Relaxed structures from a DFT study of an O vacancy near the interface of Al2O3 on Si(001)

They can include metastable forms and reference structures, such as a clean host or a free molecule. Learned potentials proposed many of the starting structures, and made any amorphous part.

A periodic cell (Al54H4O92Si104, charge +1, net moment 1 μB), relaxed in r2SCAN:
254
Lattice="10.8885 0 0 0 10.8885 0 0.0498 0.3116 31.9149" pbc="T T T"
O 4.087 7.118 0.077
Si 8.394 2.571 0.529
Si 0.262 5.371 0.485
Si 5.159 5.959 0.545
Si 6.053 10.429 0.491
Si 2.625 3.255 0.598
Si 7.784 8.774 0.626
Si 10.722 0.434 0.652
Si 3.098 8.289 0.675
Si 6.892 1.349 1.834
Si 9.635 4.151 1.831
Si 1.439 6.995 1.781
Si 6.857 6.997 1.84
Si 1.461 1.607 1.874
Si 9.53 9.706 1.878
Si 4.12 4.385 1.963
Si 4.35 9.699 1.986
Si 5.528 2.853 3.125
Si 8.266 5.595 3.127
Si 2.873 0.202 3.181
Si 0.066 8.323 3.157
Si 8.235 0.147 3.338
Si 0.055 2.865 3.301
Si 2.725 5.678 3.305
Si 5.574 8.284 3.365
Si 6.891 4.23 4.506
Si 9.593 6.964 4.547
Si 1.451 9.705 4.512
Si 4.178 1.557 4.581
Si 1.408 4.262 4.636
Si 9.6 1.511 4.661
Si 4.136 6.976 4.66
Si 6.908 9.657 4.699
Si 0.1 0.134 5.945
Si 5.524 5.57 5.926
Si 5.51 0.172 5.974
Si 2.796 2.888 5.956
Si 8.218 2.901 5.954
Si 0.044 5.623 5.966
Si 8.272 8.289 5.998
Si 2.774 8.362 5.956
Si 1.436 1.508 7.319
Si 6.874 1.532 7.335
Si 4.163 4.237 7.308
Si 9.577 4.254 7.327
Si 6.87 6.929 7.322
Si 1.423 6.984 7.321
Si 4.135 9.697 7.331
Si 9.634 9.675 7.324
Si 2.774 0.148 8.7
Si 8.255 0.151 8.671
Si 0.05 2.866 8.672
Si 5.5 2.889 8.686
Si 2.801 5.603 8.66
Si 8.225 5.593 8.704
Si 0.076 8.331 8.7
Si 5.502 8.311 8.671
Si 4.14 1.516 10.027
Si 1.422 4.238 10.012
Si 9.584 6.985 10.042
Si 6.885 9.671 10.023
Si 9.587 1.509 10.075
Si 6.866 4.23 10.062
Si 4.153 6.945 10.055
Si 1.412 9.68 10.085
Si 5.537 0.175 11.355
Si 2.757 2.852 11.375
Si 8.191 2.853 11.434
Si 0.058 5.612 11.36
Si 5.547 5.61 11.432
Si 2.773 8.291 11.413
Si 8.223 8.321 11.429
Si 0.039 0.139 11.466
Si 4.172 4.176 12.689
Si 9.554 4.287 12.705
Si 4.195 9.684 12.664
Si 1.411 1.52 12.799
Si 6.842 1.477 12.833
Si 1.389 6.93 12.777
Si 6.913 6.963 12.847
Si 9.529 9.68 12.847
Si 2.826 5.513 14.005
Si 2.857 10.985 14.047
Si 10.848 2.934 14.062
Si 5.53 8.412 14.098
Si 5.455 2.852 14.162
Si 8.277 5.564 14.224
Si 10.879 8.269 14.164
Si 8.155 0.139 14.281
Si 4.147 6.968 15.261
Si 1.45 4.184 15.368
Si 1.44 9.67 15.361
Si 4.095 1.463 15.549
Si 9.497 1.651 15.533
Si 6.829 4.186 15.536
Si 9.594 6.936 15.686
Si 6.761 9.669 15.719
Si 0.466 0.599 16.416
Si 2.166 2.275 16.579
Si 5.673 5.884 16.644
Si 2.67 8.135 16.619
Si 0.519 5.802 16.751
Si 7.952 8.075 17.031
Si 5.568 0.413 17.091
Si 7.938 2.715 17.052
O 1.57 7.014 17.174
O 6.831 6.88 17.308
O 6.929 1.379 17.512
H 0.164 0.29 17.843
H 4.874 5.337 17.76
O 3.584 8.719 17.806
O 2.224 2.335 18.248
O 0.432 5.027 18.197
O 8.476 8.716 18.415
O 8.257 3.313 18.5
O 5.172 0.358 18.744
Al 1.078 3.62 19.225
Al 1.602 0.843 19.285
O 1.493 10.019 19.298
Al 6.984 0.872 19.399
Al 3.72 8.264 19.462
O 8.747 0.577 19.552
O 0.321 2.056 19.63
O 2.518 4.667 19.571
O 5.417 7.605 19.611
Al 1.163 6.036 19.733
O 5.455 4.662 19.844
O 7.919 5.603 19.859
Al 8.611 9.617 19.929
Al 6.261 6.152 20.02
O 2.241 7.465 20.018
O 10.686 7.181 20.082
Al 7.575 3.773 20.151
Al 0.841 8.758 20.343
O 6.566 2.26 20.352
O 6.881 10.164 20.358
Al 4.423 11.079 20.435
O 2.867 1.026 20.546
Al 9.778 1.618 20.525
Al 3.913 4.409 20.562
O 0.293 4.663 20.565
Al 9.111 6.629 20.693
O 4.271 9.383 20.728
O 10.138 9.56 20.789
Al 6.013 8.687 20.99
O 8.057 8.092 21.105
O 9.054 3.13 21.162
O 4.14 3.028 21.638
O 6.114 6.592 21.785
O 10.565 0.862 21.902
O 5.179 0.723 21.971
O 3.398 5.459 22
Al 2.835 1.907 22.076
Al 5.842 2.49 22.1
O 6.928 4.039 22.081
Al 10.426 4.435 22.118
O 1.351 9.201 22.124
O 9.086 5.693 22.235
O 1.512 3.097 22.32
Al 10.583 9.992 22.486
Al 4.664 6.401 22.744
O 6.216 9.122 22.76
O 7.356 1.655 22.935
Al 8.198 8.429 22.908
Al 6.654 10.921 22.915
Al 8.32 3.102 22.979
Al 2.163 4.614 22.982
O 0.707 5.577 23.063
Al 7.231 5.563 23.115
O 3.993 7.894 23.24
O 9.994 8.307 23.221
O 8.369 10.215 23.218
Al 0.36 1.746 23.269
O 2.05 0.973 23.386
O 10.089 3.115 23.426
Al 2.43 8.66 23.362
O 5.279 2.726 24.01
O 5.504 5.537 23.994
Al 10.887 6.957 23.967
O 7.652 7.14 23.986
Al 4.992 9.142 24.244
O 10.704 10.985 24.236
O 7.994 4.337 24.321
O 2.983 4.088 24.431
O 5.73 10.812 24.52
O 1.47 7.802 24.583
O 3.233 9.738 24.576
Al 4.742 4.21 24.757
Al 9.084 10.557 24.828
Al 2.218 0.254 25.021
Al 5.023 1.399 25.104
O 10.242 6.148 25.383
O 3.327 1.513 25.594
Al 8.855 5.081 25.63
O 5.652 8.254 25.645
Al 7.366 7.695 25.673
O 8.497 9.107 25.683
Al 2.355 3.236 25.961
O 8.527 0.689 26.163
Al 1.935 8.332 26.244
O 1.428 10.16 26.385
O 4.458 4.38 26.53
O 1.828 4.961 26.525
O 7.692 6.103 26.47
O 5.787 1.995 26.598
O 3.409 7.406 26.847
O 9.868 4.263 26.877
Al 0.282 5.701 26.965
Al 7.312 1.396 27.176
Al 3.307 5.66 27.209
O 0.713 7.496 27.204
Al 5.128 8.107 27.423
Al 8.197 9.766 27.367
O 7.209 8.297 27.647
O 2.852 2.823 27.668
Al 4.697 2.871 27.748
Al 0.416 10.853 27.726
O 9.921 9.735 27.937
Al 9.662 2.983 28.019
O 7.94 2.671 28.174
Al 7.558 6.607 28.194
O 7.038 10.901 28.209
O 10.586 1.506 28.332
O 5.612 6.56 28.312
O 4.659 9.448 28.366
Al 10.593 8.144 28.509
O 9.343 6.956 28.612
O 0.505 5.345 28.802
O 4.435 1.367 28.884
Al 2.692 1.614 28.928
O 1.805 10.981 28.888
O 5.582 3.801 28.99
O 3.259 5.275 29.031
Al 5.437 10.76 29.134
O 7.925 5.224 29.299
Al 7.257 3.637 29.539
Al 4.993 5.412 29.482
Al 9.735 5.456 29.633
O 9.923 3.534 29.695
Al 1.761 4.526 29.705
O 1.623 2.711 29.918
O 0.607 8.601 29.854
Al 10.835 2.042 30.154
Al 1.454 9.961 30.331
O 5.761 10.879 30.84
O 0.415 0.412 31.006
O 7.547 3.153 31.149
O 5.59 5.553 31.072
O 10.254 6.07 31.177
H 8.246 8.708 31.154
H 3.518 2.981 31.436
O 2.682 9.636 31.449
O 1.622 4.699 31.619
O 9.789 1.957 31.847

A periodic cell (Al54H4O92Si104), relaxed in r2SCAN:
254
Lattice="10.8885 0 0 0 10.8885 0 0.0498 0.3116 31.9149" pbc="T T T"
O 1.414 4.226 0.062
O 4.027 7.095 0.113
Si 0.217 5.295 0.541
Si 5.102 5.927 0.54
Si 6.003 10.422 0.498
Si 8.365 2.578 0.553
Si 7.733 8.756 0.644
Si 10.702 0.453 0.672
Si 2.542 3.182 0.696
Si 3.031 8.26 0.705
Si 6.861 1.334 1.842
Si 1.375 6.964 1.805
Si 9.549 4.164 1.887
Si 6.797 6.975 1.851
Si 9.498 9.699 1.87
Si 1.421 1.551 1.973
Si 4.096 4.335 1.973
Si 4.301 9.679 1.998
Si 5.506 2.836 3.149
Si 2.833 0.153 3.238
Si 8.192 5.588 3.172
Si 0.027 8.314 3.171
Si 8.205 0.132 3.343
Si 10.884 2.857 3.331
Si 2.701 5.657 3.305
Si 5.53 8.27 3.376
Si 6.843 4.212 4.548
Si 4.149 1.537 4.6
Si 1.376 4.249 4.644
Si 9.55 6.958 4.563
Si 1.409 9.67 4.553
Si 9.556 1.496 4.686
Si 4.097 6.954 4.673
Si 6.875 9.642 4.705
Si 0.063 0.122 5.967
Si 5.483 0.157 5.99
Si 2.762 2.874 5.967
Si 8.183 2.886 5.982
Si 0.013 5.613 5.974
Si 5.481 5.557 5.952
Si 2.739 8.332 5.982
Si 8.237 8.281 6.015
Si 1.406 1.496 7.333
Si 4.124 4.223 7.329
Si 9.551 4.242 7.34
Si 6.839 6.917 7.337
Si 1.39 6.963 7.344
Si 4.106 9.68 7.343
Si 9.6 9.664 7.344
Si 6.841 1.516 7.358
Si 2.748 0.136 8.71
Si 8.228 0.14 8.692
Si 0.025 2.857 8.687
Si 5.469 2.879 8.702
Si 2.768 5.587 8.684
Si 8.2 5.583 8.716
Si 0.047 8.32 8.716
Si 5.476 8.3 8.687
Si 4.113 1.504 10.04
Si 1.395 4.225 10.033
Si 6.859 9.66 10.04
Si 9.564 1.5 10.088
Si 6.842 4.221 10.072
Si 4.128 6.934 10.069
Si 9.559 6.975 10.055
Si 1.389 9.67 10.096
Si 5.514 0.169 11.368
Si 2.735 2.841 11.388
Si 8.17 2.847 11.445
Si 0.035 5.605 11.374
Si 5.527 5.603 11.444
Si 2.753 8.285 11.424
Si 8.202 8.312 11.441
Si 0.021 0.132 11.477
Si 4.153 4.168 12.697
Si 9.532 4.281 12.715
Si 4.175 9.677 12.677
Si 1.394 1.511 12.812
Si 6.823 1.471 12.842
Si 1.371 6.924 12.787
Si 6.894 6.956 12.858
Si 9.511 9.672 12.856
Si 2.813 5.508 14.012
Si 10.834 2.93 14.066
Si 5.517 8.41 14.107
Si 2.843 10.979 14.063
Si 5.439 2.849 14.169
Si 8.262 5.56 14.234
Si 10.866 8.266 14.173
Si 8.141 11.023 14.286
Si 4.136 6.963 15.266
Si 1.435 4.18 15.372
Si 1.424 9.666 15.375
Si 9.488 1.647 15.532
Si 6.814 4.183 15.541
Si 4.088 1.458 15.561
Si 9.585 6.931 15.692
Si 6.753 9.667 15.727
Si 0.45 0.597 16.426
Si 2.154 2.272 16.581
Si 5.669 5.888 16.649
Si 2.66 8.13 16.624
Si 0.509 5.797 16.759
Si 7.938 2.716 17.049
Si 7.955 8.08 17.037
Si 5.572 0.415 17.101
O 1.562 7.009 17.178
O 6.834 6.882 17.304
O 6.943 1.374 17.517
H 4.87 5.345 17.765
O 3.587 8.715 17.8
H 0.14 0.3 17.853
O 2.213 2.342 18.247
O 0.421 5.024 18.202
O 8.497 8.73 18.409
O 8.269 3.334 18.482
O 5.175 0.361 18.744
Al 1.068 3.623 19.239
Al 1.611 0.846 19.289
O 1.504 10.021 19.282
Al 7.005 0.876 19.41
Al 3.735 8.263 19.457
O 8.769 0.595 19.586
O 2.51 4.672 19.573
O 5.437 7.617 19.59
O 0.334 2.051 19.656
Al 1.167 6.043 19.741
O 5.433 4.688 19.828
O 7.926 5.611 19.854
Al 8.636 9.625 19.935
Al 6.264 6.157 20.014
O 2.254 7.468 20.01
Al 7.61 3.775 20.148
O 10.695 7.198 20.084
O 6.576 2.28 20.329
Al 0.859 8.772 20.35
O 6.898 10.158 20.333
Al 4.43 11.078 20.433
O 2.88 1.029 20.533
Al 9.814 1.606 20.589
Al 3.906 4.421 20.564
O 0.289 4.673 20.569
Al 9.123 6.63 20.695
O 4.283 9.382 20.721
O 10.168 9.607 20.796
Al 6.029 8.689 20.985
O 8.085 8.103 21.096
O 9.065 3.13 21.155
O 4.144 3.028 21.615
O 6.114 6.621 21.77
O 5.214 0.725 21.943
O 10.615 0.91 21.985
O 3.405 5.472 22.004
Al 2.831 1.912 22.065
Al 5.849 2.497 22.078
O 6.933 4.054 22.055
Al 10.444 4.441 22.135
O 1.379 9.208 22.115
O 9.094 5.693 22.229
O 1.536 3.119 22.348
Al 10.63 10.026 22.503
Al 4.667 6.428 22.739
O 6.235 9.133 22.748
O 7.366 1.671 22.918
Al 8.218 8.444 22.9
Al 6.676 10.93 22.909
Al 8.329 3.117 22.968
Al 2.177 4.634 23.002
O 0.723 5.6 23.055
Al 7.231 5.572 23.104
O 4.005 7.923 23.245
O 10.011 8.314 23.197
O 8.382 10.229 23.221
O 2.126 0.943 23.364
Al 0.419 1.792 23.415
O 10.085 3.148 23.427
Al 2.447 8.707 23.379
O 5.265 2.723 23.969
O 5.503 5.539 23.97
Al 10.907 6.981 23.954
O 7.665 7.146 23.965
O 10.749 10.91 24.246
O 7.976 4.346 24.305
Al 5.003 9.164 24.252
O 2.976 4.135 24.474
O 5.758 10.822 24.506
O 1.485 7.816 24.575
O 3.239 9.758 24.617
Al 4.745 4.202 24.734
Al 9.123 10.533 24.826
Al 2.202 0.324 25.059
Al 5.062 1.408 25.09
O 10.257 6.152 25.361
Al 8.863 5.072 25.606
O 5.706 8.281 25.634
O 3.405 1.511 25.654
Al 7.405 7.696 25.658
O 8.547 9.083 25.67
Al 2.164 3.056 25.824
O 8.54 0.651 26.166
Al 1.978 8.376 26.224
O 1.462 10.162 26.407
O 4.582 4.41 26.499
O 7.723 6.112 26.454
O 5.848 2.023 26.559
O 1.854 4.914 26.649
O 9.856 4.24 26.829
O 3.471 7.442 26.756
Al 0.266 5.741 26.936
Al 3.43 5.704 27.059
Al 7.339 1.395 27.175
O 0.767 7.511 27.194
Al 8.235 9.782 27.346
Al 5.192 8.13 27.413
O 7.258 8.311 27.643
O 2.832 2.905 27.699
Al 4.748 2.914 27.691
Al 0.433 10.894 27.704
O 9.953 9.749 27.912
Al 9.659 2.986 28.006
O 7.942 2.674 28.171
Al 7.611 6.613 28.184
O 7.062 10.904 28.21
O 5.669 6.583 28.289
O 10.581 1.515 28.35
O 4.688 9.452 28.361
Al 10.626 8.163 28.489
O 9.411 6.933 28.57
Al 1.91 4.233 28.747
O 0.488 5.256 28.703
O 4.464 1.375 28.797
O 3.333 5.308 28.843
Al 2.732 1.577 28.925
O 1.818 10.974 28.897
O 5.611 3.807 28.977
Al 5.463 10.769 29.121
O 7.958 5.243 29.303
Al 5.006 5.428 29.431
Al 7.29 3.655 29.545
Al 9.802 5.431 29.637
O 9.883 3.527 29.692
O 1.642 2.741 29.811
O 0.563 8.633 29.874
Al 10.867 2.104 30.164
Al 1.426 9.981 30.352
O 5.719 10.899 30.842
O 0.437 0.473 31.028
O 5.541 5.573 31.046
O 7.527 3.168 31.167
O 10.273 6.032 31.191
H 8.191 8.685 31.173
H 3.38 2.855 31.521
O 2.636 9.621 31.481
O 9.784 1.991 31.885

A periodic cell (Al54H4O92Si104, charge +2), relaxed in r2SCAN:
254
Lattice="10.8885 0 0 0 10.8885 0 0.0498 0.3116 31.9149" pbc="T T T"
O 4.118 7.13 0.012
Si 6.047 10.555 0.413
Si 0.278 5.413 0.547
Si 5.21 5.989 0.478
Si 7.771 8.855 0.545
Si 8.451 2.609 0.551
Si 2.635 3.247 0.617
Si 3.154 8.327 0.606
Si 10.768 0.455 0.673
Si 6.925 1.391 1.825
Si 1.493 7.049 1.759
Si 6.889 7.049 1.779
Si 9.536 9.725 1.839
Si 1.48 1.627 1.911
Si 9.663 4.183 1.865
Si 4.166 4.414 1.909
Si 4.385 9.748 1.93
Si 5.555 2.889 3.108
Si 8.277 5.644 3.11
Si 0.086 8.351 3.13
Si 2.906 0.214 3.174
Si 8.263 0.17 3.317
Si 0.085 2.896 3.326
Si 2.777 5.712 3.269
Si 5.605 8.328 3.316
Si 6.912 4.268 4.492
Si 9.623 6.991 4.53
Si 1.471 9.725 4.496
Si 4.21 1.58 4.564
Si 1.457 4.3 4.621
Si 4.175 7.012 4.628
Si 9.62 1.531 4.656
Si 6.937 9.68 4.676
Si 0.125 0.154 5.935
Si 2.828 2.91 5.941
Si 8.239 2.927 5.939
Si 0.076 5.647 5.948
Si 5.549 5.602 5.911
Si 2.799 8.379 5.934
Si 5.54 0.193 5.956
Si 8.299 8.313 5.98
Si 1.464 1.529 7.304
Si 6.899 1.552 7.321
Si 4.192 4.26 7.295
Si 9.608 4.272 7.309
Si 1.452 7.003 7.308
Si 6.9 6.951 7.308
Si 4.16 9.715 7.311
Si 9.659 9.693 7.313
Si 2.824 5.616 8.649
Si 2.799 0.162 8.684
Si 8.28 0.167 8.658
Si 0.076 2.881 8.659
Si 5.525 2.905 8.674
Si 8.253 5.608 8.688
Si 0.1 8.345 8.687
Si 5.526 8.327 8.656
Si 4.165 1.528 10.015
Si 1.448 4.248 10.004
Si 6.895 4.242 10.048
Si 4.178 6.956 10.042
Si 9.611 6.995 10.03
Si 6.91 9.684 10.012
Si 9.613 1.52 10.062
Si 1.437 9.691 10.071
Si 5.559 0.184 11.345
Si 2.781 2.857 11.367
Si 8.215 2.86 11.424
Si 0.08 5.617 11.352
Si 5.571 5.616 11.418
Si 2.795 8.298 11.399
Si 8.246 8.326 11.417
Si 0.062 0.146 11.453
Si 4.201 4.178 12.681
Si 9.578 4.288 12.698
Si 4.216 9.688 12.651
Si 1.433 1.523 12.79
Si 6.865 1.483 12.825
Si 1.414 6.932 12.767
Si 6.935 6.963 12.835
Si 9.553 9.683 12.835
Si 2.848 5.508 13.995
Si 2.877 10.985 14.037
Si 10.869 2.931 14.057
Si 5.545 8.407 14.083
Si 5.483 2.855 14.163
Si 8.295 5.558 14.215
Si 10.903 8.272 14.154
Si 8.173 11.025 14.269
Si 4.171 6.956 15.253
Si 1.477 4.174 15.362
Si 1.469 9.665 15.357
Si 4.111 1.463 15.542
Si 9.52 1.638 15.527
Si 6.857 4.18 15.55
Si 9.613 6.931 15.666
Si 6.772 9.664 15.702
Si 0.49 0.591 16.411
Si 2.19 2.265 16.591
Si 2.695 8.121 16.61
Si 0.54 5.798 16.727
Si 5.691 5.877 16.65
Si 7.963 8.065 16.999
Si 5.569 0.401 17.084
Si 7.966 2.686 17.058
O 1.588 7.008 17.17
O 6.838 6.886 17.315
O 6.935 1.36 17.516
H 0.181 0.276 17.836
H 4.893 5.335 17.772
O 3.607 8.681 17.816
O 0.458 5.016 18.175
O 2.254 2.312 18.27
O 8.492 8.708 18.38
O 8.3 3.241 18.527
O 5.169 0.354 18.753
Al 1.067 3.606 19.21
Al 1.592 0.828 19.287
O 1.483 10.003 19.299
Al 6.987 0.84 19.382
O 8.752 0.536 19.542
Al 3.704 8.213 19.465
O 0.307 2.047 19.596
O 2.496 4.642 19.618
Al 1.143 6.016 19.709
O 5.385 7.516 19.691
O 5.45 4.595 19.871
O 7.917 5.52 19.876
Al 8.617 9.573 19.894
O 2.223 7.437 20.028
Al 6.265 6.076 20.087
O 10.671 7.161 20.061
Al 7.605 3.707 20.159
Al 0.828 8.733 20.325
O 6.59 2.211 20.372
O 6.902 10.13 20.353
Al 4.385 11.073 20.429
Al 9.789 1.576 20.497
O 0.223 4.663 20.528
O 2.814 0.986 20.619
Al 3.906 4.358 20.577
Al 9.126 6.544 20.682
O 4.257 9.371 20.693
O 10.112 9.505 20.791
Al 5.986 8.696 20.936
O 8.032 8.003 21.061
O 9.083 3.069 21.21
O 4.128 2.974 21.664
O 10.628 0.803 21.84
O 6.143 6.428 21.864
O 5.204 0.656 21.953
O 3.415 5.409 22.032
Al 2.773 1.919 22.119
Al 5.847 2.415 22.098
O 6.942 3.943 22.136
Al 10.43 4.339 22.099
O 1.343 9.186 22.111
O 1.462 3.115 22.245
O 9.08 5.621 22.249
Al 10.556 9.93 22.476
O 6.189 9.032 22.709
Al 4.681 6.327 22.804
Al 8.173 8.339 22.842
Al 2.128 4.598 22.941
Al 6.677 10.835 22.859
O 7.376 1.572 22.967
Al 8.328 3.026 23.026
O 0.681 5.542 23.062
Al 7.249 5.479 23.116
O 9.963 8.242 23.194
O 8.335 10.1 23.229
Al 0.276 1.611 23.287
O 3.987 7.824 23.265
Al 2.434 8.639 23.33
O 10.101 3.028 23.49
O 2.027 1.157 23.619
Al 10.888 6.937 23.936
O 5.25 2.611 23.974
O 7.639 7.086 23.981
O 5.464 5.444 24.098
O 10.613 10.904 24.146
Al 5 9.094 24.216
O 2.875 4.057 24.442
O 8.027 4.3 24.367
O 3.257 9.73 24.509
O 5.854 10.698 24.5
O 1.432 7.837 24.554
Al 4.669 4.058 24.703
Al 9.041 10.489 24.84
Al 2.461 0.296 25.129
Al 5.255 1.302 25.127
O 10.273 6.184 25.4
Al 8.918 5.075 25.634
Al 7.317 7.645 25.614
O 5.641 8.231 25.672
O 3.692 1.254 25.83
O 8.369 9.103 25.814
O 8.783 0.764 26.131
Al 2.497 3.696 26.144
Al 1.822 8.499 26.173
O 1.347 10.295 26.299
O 6.144 2.032 26.504
O 4.267 3.983 26.515
O 7.747 6.126 26.498
O 1.979 5.311 26.643
O 9.975 4.327 26.9
O 3.282 7.771 26.882
Al 0.304 5.852 27.011
O 1.797 2.48 27.125
Al 7.605 1.408 27.189
O 0.673 7.642 27.198
Al 5.055 8.224 27.422
Al 8.135 9.638 27.532
Al 5.041 2.826 27.625
Al 3.288 6.134 27.55
Al 0.313 10.935 27.681
O 7.083 8.213 27.89
O 9.882 9.747 28.005
Al 9.798 3.07 28.076
O 5.03 6.49 28.094
O 8.068 2.744 28.21
Al 7.811 6.642 28.185
O 7.08 10.947 28.187
O 4.68 9.584 28.373
O 10.464 1.487 28.459
Al 2.493 1.683 28.541
O 4.283 1.552 28.606
O 9.461 7.021 28.639
Al 10.675 8.241 28.592
O 0.554 5.467 28.832
O 1.749 10.989 28.794
O 5.713 3.843 28.904
O 3.194 5.165 29.137
Al 5.4 10.934 29.083
O 7.998 5.302 29.305
Al 4.941 5.351 29.46
Al 7.358 3.703 29.556
O 10.05 3.636 29.749
Al 9.817 5.525 29.704
O 1.656 2.725 29.78
Al 1.68 4.519 29.798
O 0.679 8.637 29.943
Al 10.877 2.049 30.197
Al 1.535 10.038 30.303
O 5.721 11.173 30.77
O 0.515 0.462 31.037
O 5.663 5.628 30.969
H 8.251 8.779 31.077
O 7.625 3.24 31.16
O 10.283 6.154 31.234
H 3.453 2.963 31.407
O 2.813 9.678 31.353
O 1.574 4.668 31.658
O 9.831 1.977 31.841
